Calculated properties

r2SCAN run on Fe1 Mg2 Nd1 O6 [Pc, monoclinic] finished: formation enthalpy = -2.55 eV atom⁻¹